MnLi2Br2Cl2 [Pmm2, orthorhombic] was studied in r2SCANh, where its largest local magnetic moment (spin contribution) equals 4.561 μ_B. Within r2SCAN, the (110) surface of ZrMoO4 [I41/amd] (3.5 Å film) is found to have a largest local magnetic moment (spin contribution) of 1.238 μ_B. Within r2SCAN, ZnCuP2O7 [C2/c, monoclinic] is found to have a largest local magnetic moment (spin contribution) of 0.727 μ_B. BaCe2ZnS5 [I4/mcm] was studied in r2SCAN, where its largest local magnetic moment (spin contribution) equals 0.963 μ_B. CuMgNaF6 [P312, trigonal] was studied in r2SCAN, where its largest local magnetic moment (spin contribution) equals 1.228 μ_B. Within HSE06, the (11-20) Cu2AgRu surface [P3m1, trigonal] (8.0 Å film) (remark: doubtful) is found to have a largest local magnetic moment (spin contribution) of 1.438 μ_B. Within PBEsol, Ta_Lu in Lu2Si2O7 [C2/m, monoclinic] (1 in 6) (remark: doubtful: two programs disagree under PBEsol) is found to have a largest local magnetic moment (spin contribution) of 0.939 μ_B. Within HSE06, neutral Vac_Mo (site 1 of 2) in VMo3Se8 [P-6m2, hexagonal] (36-atom cell) is found to have a largest local magnetic moment (spin contribution) of 1.256 μ_B. Mn2Cr3AlS8 [R-3m] was studied in MS-B86bl, where its largest local magnetic moment (spin contribution) equals 4.289 μ_B. The (010) surface of CoTiRhSe4 [Cm] (7.0 Å film) was studied in r2SCAN, where its largest local magnetic moment (spin contribution) equals 2.004 μ_B. Within PBEsol, Fe2K2Rb4O5 [Cm, monoclinic] is found to have a largest local magnetic moment (spin contribution) of 2.973 μ_B. The (0001) surface of NiGeO3 [R-3] (9.1 Å film) was studied in PBEsol, where its largest local magnetic moment (spin contribution) equals 1.567 μ_B. Within r2SCAN+D3(BJ), VSrNaF6 [P312, trigonal] is found to have a largest local magnetic moment (spin contribution) of 1.648 μ_B. NiKFr2F6 [I4/mmm, tetragonal] was studied in r2SCAN, where its largest local magnetic moment (spin contribution) equals 0.868 μ_B. The (010) surface of La2CoMnO6 [P21/c] (8.1 Å film) was studied in r2SCAN, where its largest local magnetic moment (spin contribution) equals 2.743 μ_B. A freestanding sheet of GaCrSe3 [Cmc2_1, orthorhombic] (2 layers) was studied in HSE06, where its largest local magnetic moment (spin contribution) equals 3.178 μ_B. the (111) Co8N surface [Fm-3m, cubic] (4.1 Å film) was studied in HISS (remark: doubtful: the run may have ended in a false, metastable or unconverged electronic or spin state), where its largest local magnetic moment (spin contribution) equals 2.082 μ_B. Within PBEsol, the (100) zircon-type CrEuO4 surface (7.3 Å film) is found to have a largest local magnetic moment (spin contribution) of 6.414 μ_B. Within r2SCAN, W substituting for Nb in LiSc2NbO6 [R3] (1 in 4) (remark: doubtful: differences from other cells or methods may come from unequal k-meshes, smearings or other settings) is found to have a largest local magnetic moment (spin contribution) of 0.407 μ_B. In the lab, CrNaSe2 (R-3m) shows an ordered moment of 2.3 μB (for Cr, neutron diffraction). CrNaSe2 [R3m, rhombohedral] was studied in TASK, where its largest local magnetic moment (spin contribution) equals 3.492 μ_B. Te_Br in BaH5O3Br [P4/nmm, tetragonal] (1 in 4) was studied in r2SCAN+D3(BJ) (remark: doubtful), where its largest local magnetic moment (spin contribution) equals 0.729 μ_B. MoHf2O6 [P-1, triclinic] was studied in PBEsol, where its largest local magnetic moment (spin contribution) equals 1.196 μ_B. A freestanding sheet of CdCl2-type CoCl2 (2 layers) was studied in r2SCAN+SOC, where its largest local magnetic moment (spin contribution) equals 2.626 μ_B and its maximum absolute m_orb over all atomic sites equals 0.084 μ_B. A neutral Ge vacancy (site 1 of 2) in ScGe2TaO8 [I-4m2] (24-atom cell) was studied in r2SCAN+rVV10 (remark: doubtful: differences from other cells or methods may come from unequal k-meshes, smearings or other settings), where its largest local magnetic moment (spin contribution) equals 0.805 μ_B.